Computed values

- KBiS2 [R-3m], (11-20) surface, 6.1 Å film: PBE0@PBE electron affinity (EA) 2.93 eV
- rhombohedral GaAlO<sub>3</sub>(11-20) surface [R3c, #161], d<sub>slab</sub> = 9.8 Å: PBEsol electron affinity (EA) 4.84 eV
- monoclinic SnGeTe<sub>2</sub>(010) surface [Cm, #8], d<sub>slab</sub> = 4.3 Å: PBEsol electron affinity (EA) 3.95 eV
- NaAlGe [P4/nmm], (100) surface, 4.2 Å film: PBEsol electron affinity (EA) 3.03 eV